crystal & space group & case & functional & result \\
\hline
triclinic Ta$_{8}$ZrNb & No. 2 & - & MACE-MPA-0 (machine-learned potential) & transverse speed of sound in a polycrystal 1.291 km/s; elastic Debye temperature 164.5 K \\
monoclinic MgAgSe$_{2}$O$_{6}$ & No. 12 & +2.4% axial strain along [100] at fixed cross-section & DFT-PBEsol & density of states within about 0.2 eV of the Fermi level 0.233 states/eV per atom; energy relative to the unstrained cell 0.957 meV/atom; uniaxial stress, positive in tension 0.877 GPa \\